crystal, case, method, remark, transition-state energy referenced to the vapor-phase reactant [eV]
the reaction N2H4* → NH2NH* + H* on Mo(110) precovered with 2.7 CH2CHCH2 per nm², 1.12 nm² cell, r²SCAN+rVV10//rev-vdW-DF2, the same calculation in rev-vdW-DF2 missed its lab check on clean surfaces' barriers; any barrier to entering the layer is left out, -0.61